Simulation summary

## rutile SnO2, tin vacancy (VSn), charge -1, spin 1/2, about C1 symmetry, nucleus: Sn with 6 O at 2.01 to 2.39 Å, 2.39 Å from the atom with the most spin
r2SCAN on HSE06 geometries results
remark: the state is in doubt; the isotropic part lacks core polarization
isotropic ¹¹⁹Sn hyperfine coupling a: 142 MHz
axial ¹¹⁹Sn hyperfine coupling b (A∥ = a + 2b): 0.92 MHz

## Si, hydrogen interstitial defect complexed with substitutional tin (H(i)–Sn(Si)), charge 0, spin 1/2, about C3v symmetry, nucleus: Sn with 4 Si at 2.55 to 2.83 Å, part of the defect and with the most spin
r2SCAN on HSE06 geometries results
remark: this charge is never the stable one; sensitive to the k-mesh; the isotropic part lacks core polarization
isotropic ¹¹⁹Sn hyperfine coupling a: -1350 MHz
axial ¹¹⁹Sn hyperfine coupling b (A∥ = a + 2b): -255 MHz

## monoclinic HfO2 (space group P21/c), Sn on Hf's site next to interstitial H, charge 0, spin 1/2, about C1 symmetry, nucleus: Sn with 6 O at 2.05 to 2.34 Å, part of the defect and with the most spin
PBEsol on HSE06 geometries results
remark: this charge is never the stable one; the isotropic part lacks core polarization
isotropic ¹¹⁹Sn hyperfine coupling a: -23181 MHz
axial ¹¹⁹Sn hyperfine coupling b (A∥ = a + 2b): -53.8 MHz